{"compound": "orthorhombic ordered Ta0.75Nb0.25C", "space_group": "Cmmm", "method": "r2SCAN", "density ρ [g/cm³]": 12.74, "decomposition energy ΔEd (compound minus competing phases) [meV atom⁻¹]": 9, "cohesive energy per atom [eV/atom]": 8.27, "N(EF) [per eV per atom]": 0.31}
{"compound": "rhombohedral CdZn3B6O13", "space_group": "R3m", "system": "(21-31) surface plane", "method": "r2SCAN", "E_surf [J m-2]": 1.21}
{"compound": "monoclinic CrRh3O6", "space_group": "Pc", "method": "Boltzmann equation in r2SCAN", "remark": "without scattering by spins", "highest-to-lowest directional ratio of lattice thermal conductivity κl at 300 K obtained by solving the BTE with r2SCAN force constants": 1.22, "minimum principal component of κph(300 K) from the BTE at the r²SCAN level [W m⁻¹ K⁻¹]": 45.88, "average lattice thermal conductivity at 300 K (r2SCAN) [W m⁻¹ K⁻¹]": 51.7}
{"compound": "CrRu", "space_group": "Pmma", "method": "r2SCAN", "√⟨v_F²⟩ [10⁵ m/s]": 2.58}